Within HSEsol, the trigonal HgS2Sn(10-10) surface (space group P-3m1, no. 164) (12.6 Å thick film) (remark: doubtful: it includes the strain energy of another functional's geometry) is found to have a surface energy of 0.28 J/m^2.

The (11-20) surface of Co3Cu2Al2 (space group R3m) (6.5 Å film) was studied in GGA-PBEsol, where its magnetic moment per atom equals 0.69 μ_B/atom.

Within GGA-PBEsol, Pb4S2SeTe (space group R-3m) is found to have a bulk elastic modulus of 54 GPa.

tetragonal La5SSe4 (space group I4/mmm, no. 139) was studied in GGA-PBEsol, where its DOS near E_F (about ±0.2 eV) equals 0.580 states/eV per atom.